First-principles data

Formula & Space group & System & measured & Method & Remark & E_surf [J m-2] \\
\hline
MgRh4ZnTe2 (001) surface & P4mm, #99 & - & - & r²SCAN & - & 0.06 \\
La5Th3Ge6 (4-3-11) surface & R3, #146 & - & - & r²SCAN & - & 1.09 \\
Fe2O3 (100) surface & C2/m, #12 & - & Fe2O3 (haematite, R-3c): mean surface energy = 1.357 J/m² (surface free energy in vacuo) & r²SCAN & - & 0.56 \\
SrIrGa4 (012) surface & Pmma, #51 & - & - & r²SCAN & - & 1.01 \\
Hf6C5 & C2/m & (10-1) surface & - & r²SCAN & - & 2.01 \\
BaAl2Si4S12 & P4/mcc & (110) surface & - & r2SCAN+rVV10 & may be polar & 0.38 \\
MgCdZn3O5 & Pna21 & (130) surface & - & r²SCAN & - & 1.14 \\
ZnBeSe2 & Pmn21 & (110) surface & - & r²SCAN & - & 0.38 \\
ordered Hf0.8Ti0.2N (100) surface & I4/m, #87 & - & - & r²SCAN & - & 2.14 \\
ordered Ga0.2Al0.8N (301) surface & P21, #4 & - & - & r2SCAN+rVV10 & - & 2.62 \\
ordered AgSe0.5S0.5 (001) surface & I-42d, #122 & - & - & r²SCAN & - & 0.11 \\
YPt7O15F (12-32) surface & R3, #146 & - & - & r²SCAN & - & 1.44 \\
brannerite-type CuV2O6 & C2/m & (111) surface & - & r2SCAN+U+rVV10 & - & 0.81 \\
ZnBe3Te4 (110) surface & Pmn21, #31 & - & - & r²SCAN & - & 0.36 \\
LiIrPd3CdZn2 (110) surface & Cmme, #67 & - & - & r²SCAN & - & 1.51 \\
Zr4Au2C3 (0001) surface & R-3m, #166 & - & - & r²SCAN & - & 0.83 \\
Ni3PtN & Pm-3m & (111) surface & - & r²SCAN & - & 1.88 \\
stannite Cu2HgSnSe4 (001) surface & - & - & - & r²SCAN & - & 0.28 \\
Sc2TaS6 (11-23) surface & R-3, #148 & - & - & vdW-DF-cx & - & 0.50 \\
NiRhBi4 (100) surface & P21/c, #14 & ISPIN = 1 & - & r2SCAN+rVV10 & - & 0.85 \\
Na2CuCr2O8 (012) surface & P-1, #2 & - & - & r2SCAN+U+rVV10 & - & 0.41 \\
Cd(SH)Br (11-22) surface & P63mc, #186 & - & - & r2SCAN+rVV10 & - & 0.33 \\
Ag15Cd8ZnAlGe7Se32 (01-1) surface & P1, #1 & - & - & r²SCAN & - & 0.31 \\
LaMgPd & P-62m & (20-21) surface & - & r²SCAN & - & 0.98 \\
Mn3FeCo4 (103) surface & P4/mmm, #123 & - & - & r²SCAN & - & 2.49 \\
MoCoGe (100) surface & F-43m, #216 & - & - & r²SCAN & - & 2.01 \\
AcCu3 (011) surface & Pnma, #62 & - & - & r2SCAN+rVV10 & - & 1.24 \\
Zn2AlPN4 (010) surface & Pc, #7 & - & - & r²SCAN & - & 1.82 \\
ZnPd3F8 (111) surface & Cmmm, #65 & - & - & r2SCAN+rVV10 & - & 0.89 \\
YPd6Sn & Fm-3m & (110) surface & - & GGA-PBEsol & - & 1.66 \\
Li3Ni2Zn8 (211) surface & I-43m, #217 & ISPIN = 1 & - & r²SCAN & - & 1.14 \\
Na3LiCd4Al4P8 (001) surface & P1, #1 & - & - & r²SCAN & may be polar & 0.49 \\